HSE06 gives the (100) surface of CuIrS2 [C2/m] (17.5 Å film) an E_vac − E_CBM of 2.94 eV. HLE17 gives the (110) surface of SrHN [I4mm] (13.2 Å film) an E_vac − E_CBM of 1.35 eV. r2SCAN predicts that the (100) surface of CaB2C2 [I4/mcm] (10.7 Å film) has an E_vac − E_CBM of 3.77 eV. LDA predicts that a (110)-oriented film of Ga2NP (~9 Å thick, indexed on the ordered crystal's axes) has an E_vac − E_CBM of 4.22 eV.